TaMoSSe3 in P3m1, Cl on the S site (ClS), 1 in 4
functional: PBE+D3(BJ)
near-Fermi-level density of states (DOS, window half-width ≈ 0.4 eV): 0.270 states/eV per atom

RuGe (110) in Pm-3m, 12.7 Å film
functional: r2SCAN+rVV10
remark: doubtful: it includes the strain energy of another functional's geometry
surface energy per unit area: 1.65 J m-2

HfSSe in C2/m, free-standing 2D crystal, 2 layers
functional: PBE+D3(BJ)
hole effective mass (harmonic mean over directions): 0.180 m_e

hexagonal Laves phase ScOs2
functional: DFT (PBEsol)
near-Fermi-level density of states (DOS, window half-width ≈ 0.4 eV): 0.890 states/eV per atom

WMoSe4 in P-3m1
functional: rev-vdW-DF2
lattice parameter along the a axis: 3.303 Å
c: 26.13 Å

Bi4Se4IBr3 in Pm
functional: r2SCAN meta-GGA
atomic volume: 32.7 A^3/atom

indium monosulfide in P63/mmc, free-standing 2D crystal, 2 layers
functional: DFT-LDA
ionization energy: 6.26 eV

Li2TaNbO6 in R3, neutral Li antisite on the Nb site (LiNb), 40-atom cell, from the pure elements
functional: PW91
remark: doubtful: it includes the strain energy of another functional's geometry
formation energy E_f: 12.37 eV

Zn2Sn2GeO8 (100) in C2/m, 10.4 Å film
functional: DFT (PBEsol)
ionization energy: 7.30 eV

YScInN3 (110) in I4mm, 7.1 Å film
functional: DFT (PBE)
surface energy per unit area: 0.84 J m-2

manganese diboride in P6/mmm, neutral interstitial O (O_i), 24-atom cell
functional: DFT (PBEsol)
remark: doubtful
maximum atom-resolved spin moment: 2.364 μ_B

ReSTe in I-4m2, neutral native Te interstitial (Te_i), 24-atom cell
functional: HSEsol
calculated widest band gap in the vicinity of the Fermi level: 0.482 eV
calculated E_LUMO − E_HOMO: 0.482 eV